First-principles data

amorphous InGaZnO4 with a low mass density of 4.75 g cm⁻³, O atom (of a hydroxyl; neighbours In at 2.06 Å (which has 4 O), In at 2.30 Å (5 O); H at 0.968 Å; 0.97 Å from the defect) at interstitial H (charge +1; as a hydroxyl; nearest metals In at 2.6 Å, In at 2.6 Å, Zn at 3.7 Å, Zn at 3.7 Å and Zn at 3.8 Å)
functional: r²SCAN with a full core hole
remark: such values missed their lab check; a learned potential made the glass
O K-edge onset energy relative to that of the same atom in the defect-free cell: 1.80 eV
O K-edge absorption centroid shift relative to the same atom without the defect: 0.82 eV